[r2SCAN+rVV10] C7H12Cl6N6O6 in C2: elastic modulus c44 = 16.8 GPa, elastic modulus c55 = 11.9 GPa, elastic modulus c66 = 5.4 GPa, elastic modulus c15 = 2.1 GPa, elastic modulus c25 = 6.2 GPa, elastic modulus c35 = 10.0 GPa
[r2SCAN] AgAl6Zn5 in Cmmm, orthorhombic: volume per atom = 15.6 Å^3/atom